* full-Heusler FeCo<sub>2</sub>In, under uniaxial strain of +2% in the [111] direction: PBE theoretical E<sub>g</sub> 0.00 eV
* monoclinic HfSiO<sub>4</sub> (P2<sub>1</sub>), -3% (001) biaxial strain: B3LYP+D3(BJ) theoretical E<sub>g</sub> 6.61 eV; vs expt.: unstrained HfSiO4 (amorphous): band gap = 6.0 eV
* BiTaSe4 (Cm), +1% biaxial strain in the (100) plane: optB88-vdW theoretical E<sub>g</sub> 0.00 eV
* trigonal ordered W<sub>0.5</sub>Mo<sub>0.5</sub>STe (P3m1): HSE06 theoretical E<sub>g</sub> 0.60 eV
* Si2GeO6 (C222), +2% biaxial strain in the (001) plane: PBE theoretical E<sub>g</sub> 4.36 eV
* tetragonal ordered CdTe<sub>0.5</sub>Se<sub>0.5</sub> (P4mm): PBE+rVV10L theoretical E<sub>g</sub> 0.00 eV
* MgGa2O4 (R3m): PBE theoretical E<sub>g</sub> 2.69 eV
* Hf2Zr3In (P-6m2): PBE theoretical E<sub>g</sub> 0.00 eV